First-principles data

Pd5Pt6In (Immm, #71)
functional: r2SCAN meta-GGA
number of electrons in occupied 5p states per In atom: 2.1
mean energy of the filled indium 5p states measured from the Fermi level: -4.41 eV

MgTi2In3 (P4/mmm, #123)
functional: r2SCAN meta-GGA
number of electrons in occupied 3d states per Ti atom: 2.9
mean energy of the filled titanium 3d states measured from the Fermi level: -1.25 eV
number of electrons in occupied 5s states per In atom: 1.2
mean energy of the filled indium 5s states measured from the Fermi level: -6.06 eV
number of electrons in occupied 5p states per In atom: 2.6
mean energy of the filled indium 5p states measured from the Fermi level: -3.10 eV

AgAs3O8 (C2/m, #12)
functional: r2SCAN meta-GGA
number of electrons in occupied 2p states per O atom: 4.8
oxygen 2p band centre (filled states only, valence band top at zero): -4.11 eV

Ti3GeC2 (P63/mmc, #194)
functional: r2SCAN meta-GGA
number of electrons in occupied 2p states per C atom: 3.4
mean energy of the filled carbon 2p states measured from the Fermi level: -3.56 eV

SrAlO(BO3) (Pccn)
functional: r2SCAN meta-GGA
number of electrons in occupied 3p states per Al atom: 0.7
aluminum 3p band centre (filled states only, valence band top at zero): -3.31 eV
number of electrons in occupied 2p states per B atom: 1.1
boron 2p band centre (filled states only, valence band top at zero): -4.20 eV
number of electrons in occupied 2p states per O atom: 5.1
oxygen 2p band centre (filled states only, valence band top at zero): -2.28 eV

Sr2Pb2HoCu3O8 (P4/mmm, #123)
functional: r²SCAN+U
number of electrons in occupied 3d states per Cu atom: 9.3
copper 3d band centre (filled states only, valence band top at zero): -3.56 eV
number of electrons in occupied 2p states per O atom: 5.1
oxygen 2p band centre (filled states only, valence band top at zero): -2.91 eV

ScPt2In (Fm-3m)
functional: r2SCAN meta-GGA
number of electrons in occupied 5p states per In atom: 2.4
mean energy of the filled indium 5p states measured from the Fermi level: -3.91 eV

SrCu5As2 (Immm, #71)
functional: r2SCAN meta-GGA
number of electrons in occupied 3d states per Cu atom: 9.8
mean energy of the filled copper 3d states measured from the Fermi level: -3.10 eV
number of electrons in occupied 4s states per As atom: 1.7
mean energy of the filled arsenic 4s states measured from the Fermi level: -11.68 eV
number of electrons in occupied 4p states per As atom: 4.3
mean energy of the filled arsenic 4p states measured from the Fermi level: -3.89 eV

NaPuTeSe (R3m, #160)
functional: r²SCAN+rVV10
number of electrons in occupied 6d states per Pu atom: 2.1
number of electrons in occupied 5f states per Pu atom: 5.3
plutonium 5f band centre (filled states only, valence band top at zero): -0.92 eV
number of electrons in occupied 5s states per Te atom: 1.6
tellurium 5s band centre (filled states only, valence band top at zero): -10.60 eV
number of electrons in occupied 5p states per Te atom: 4.6

SrAu9Bi2 (R-3m, #166)
functional: r2SCAN meta-GGA
number of electrons in occupied 5d states per Au atom: 9.8
mean energy of the filled gold 5d states measured from the Fermi level: -4.40 eV
number of electrons in occupied 6s states per Bi atom: 2.0
mean energy of the filled bismuth 6s states measured from the Fermi level: -10.85 eV
number of electrons in occupied 6p states per Bi atom: 3.3
mean energy of the filled bismuth 6p states measured from the Fermi level: -3.10 eV

Mn3TiO8 (R-3m, #166)
functional: r²SCAN+U+rVV10
number of electrons in occupied 3d states per Mn atom: 4.8
manganese 3d band centre (filled states only, valence band top at zero): -3.76 eV
number of electrons in occupied 3d states per Ti atom: 1.8
titanium 3d band centre (filled states only, valence band top at zero): -3.39 eV
number of electrons in occupied 2p states per O atom: 4.8
oxygen 2p band centre (filled states only, valence band top at zero): -2.67 eV

C32H24N2O8Rh2 (C2/m, #12)
functional: r²SCAN+rVV10
number of electrons in occupied 2p states per C atom: 2.6
carbon 2p band centre (filled states only, valence band top at zero): -5.66 eV
number of electrons in occupied 2p states per O atom: 4.6
oxygen 2p band centre (filled states only, valence band top at zero): -5.18 eV

C13H19AlCl2N2 (C2/c, #15)
functional: r²SCAN+rVV10
number of electrons in occupied 2p states per N atom: 3.8
nitrogen 2p band centre (filled states only, valence band top at zero): -3.91 eV
number of electrons in occupied 1s states per H atom: 0.7
hydrogen 1s band centre (filled states only, valence band top at zero): -4.70 eV
number of electrons in occupied 3p states per Al atom: 0.8
aluminum 3p band centre (filled states only, valence band top at zero): -3.41 eV

Ga2SBr2 (P21/m, #11)
functional: r²SCAN+rVV10
number of electrons in occupied 4s states per Ga atom: 1.1
gallium 4s band centre (filled states only, valence band top at zero): -6.10 eV
number of electrons in occupied 4p states per Ga atom: 1.7
number of electrons in occupied 3p states per S atom: 4.6
sulfur 3p band centre (filled states only, valence band top at zero): -1.82 eV
number of electrons in occupied 4p states per Br atom: 5.2

MgZr2Ta (Pmmm)
functional: r2SCAN meta-GGA
number of electrons in occupied 4d states per Zr atom: 3.3
mean energy of the filled zirconium 4d states measured from the Fermi level: -1.50 eV
number of electrons in occupied 5d states per Ta atom: 4.0
mean energy of the filled tantalum 5d states measured from the Fermi level: -1.51 eV

Cs3Cu2Cl5 (Pnma, #62)
functional: r²SCAN+rVV10
number of electrons in occupied 5p states per Cs atom: 6.0
cesium 5p band centre (filled states only, valence band top at zero): -8.25 eV
number of electrons in occupied 3d states per Cu atom: 9.8
copper 3d band centre (filled states only, valence band top at zero): -0.89 eV
number of electrons in occupied 3p states per Cl atom: 5.7
chlorine 3p band centre (filled states only, valence band top at zero): -3.57 eV

Rb2Cr3MoF12 (C2/m, #12)
functional: r²SCAN+U
number of electrons in occupied 2p states per F atom: 5.7
mean energy of the filled fluorine 2p states measured from the Fermi level: -7.22 eV

LaZrNi10 (Pmmm, #47)
functional: r2SCAN meta-GGA
number of electrons in occupied 5d states per La atom: 2.6
mean energy of the filled lanthanum 5d states measured from the Fermi level: -2.88 eV
number of electrons in occupied 4f states per La atom: 0.3
mean energy of the filled lanthanum 4f states measured from the Fermi level: -1.87 eV
number of electrons in occupied 4d states per Zr atom: 3.0
mean energy of the filled zirconium 4d states measured from the Fermi level: -2.87 eV

VSb(SeO3)4 (P21/c, #14)
functional: r2SCAN meta-GGA
number of electrons in occupied 4p states per Se atom: 2.0
selenium 4p band centre (filled states only, valence band top at zero): -6.85 eV
number of electrons in occupied 2p states per O atom: 4.7
oxygen 2p band centre (filled states only, valence band top at zero): -4.75 eV

PtTeICl (P21/m, #11)
functional: r²SCAN+rVV10
number of electrons in occupied 5p states per I atom: 5.0
iodine 5p band centre (filled states only, valence band top at zero): -3.56 eV
number of electrons in occupied 3p states per Cl atom: 5.5
chlorine 3p band centre (filled states only, valence band top at zero): -2.53 eV

Y3MnAlS7 (P63)
functional: r2SCAN meta-GGA
number of electrons in occupied 4d states per Y atom: 1.7
number of electrons in occupied 3d states per Mn atom: 5.3
manganese 3d band centre (filled states only, valence band top at zero): -2.72 eV
number of electrons in occupied 3p states per Al atom: 1.6
number of electrons in occupied 3p states per S atom: 4.8
sulfur 3p band centre (filled states only, valence band top at zero): -2.87 eV

Hf2Pd2Cu2InGa (P-4m2, #115)
functional: r2SCAN meta-GGA
number of electrons in occupied 4p states per Ga atom: 2.7
mean energy of the filled gallium 4p states measured from the Fermi level: -3.25 eV

Nb3V3Sn2 (Pmm2, #25)
functional: r2SCAN meta-GGA
number of electrons in occupied 4d states per Nb atom: 4.4
mean energy of the filled niobium 4d states measured from the Fermi level: -2.00 eV
number of electrons in occupied 3d states per V atom: 3.9
mean energy of the filled vanadium 3d states measured from the Fermi level: -1.33 eV
number of electrons in occupied 5s states per Sn atom: 1.2
mean energy of the filled tin 5s states measured from the Fermi level: -8.45 eV

Ca3Zn4P2 (P-62m, #189)
functional: r2SCAN meta-GGA
number of electrons in occupied 3d states per Zn atom: 10
mean energy of the filled zinc 3d states measured from the Fermi level: -7.63 eV
number of electrons in occupied 3p states per P atom: 4.8
mean energy of the filled phosphorus 3p states measured from the Fermi level: -3.09 eV